Simulation summary

At the HSE06 with independent particles level, monoclinic diiron trioxide (C2/m, No. 12) (wavelength: 206) shows an optical absorption coefficient at 206 nm (HSE06 bands) of 79.43 per μm, an electronic dielectric constant ε_∞ (HSE06, IPA) of 4.64 and an Abbe number from the HSE06 band structure of 15.0. In experiments on Fe2O3 (α, R-3c), the electronic permittivity is 7 (in the basal plane, 298 K, infrared-active phonon modes).